We ran HSE06+D3(BJ) on NbSn₂Te₂S₂Se₂ (Cm) and found that its calculated band gap is 0.00 eV.
When a (110)-oriented film of MnPtCuAl (about 11 Å thick, with cadmium in place of the outermost aluminum) is calculated with HSE06, the calculated band gap is 0.00 eV.
When the (11-20) surface plane of TiVMo₂N₄ (P3m1) (7.0-Å-thick slab) is calculated with r2SCAN, the mean distance to the nearest neighbour is 2.000 Å, the distance between the film's outermost nuclei is 5.619 Å and the shortest distance between two atoms is 1.885 Å.
We ran HSE06 on a neutral Sn-on-Ta antisite (Sn_Ta) (6-fold site) in Ta₄B₃Sn (P6₃/mmc) (48-atom supercell, elemental reference states) (remark: doubtful: it includes the strain energy of another functional's geometry) and found that its formation energy is 6.49 eV.
We ran optB86b-vdW on Ta substituting for Ti (Ta_Ti) in TiNb₂ (I4/mmm) (sublattice concentration 1/9) and found that its density of states within about 0.4 eV of the Fermi level is 1.588 states/eV per atom.
When the (010) surface plane of Y₆AsSe₅ (C2/m) (18.1-Å-thick slab) is calculated with HSE12s, the work function is 2.64 eV.
When ordered LaPdAl₁.₅Ga₀.₅Ge (C2) is calculated with r2SCAN, the density is 6.645 g/cm³, the mean distance to the nearest neighbour is 2.669 Å, the lattice constant a is 6.010 Å, the lattice constant b is 10.90 Å, the lattice constant c is 6.008 Å and the β of the conventional cell is 92.76 °.
We ran r2SCAN on the (010) surface of Rb2Cu2HfTe4 (C2/m) (8.3 Å film) and found that its surface energy is 0.29 J/m².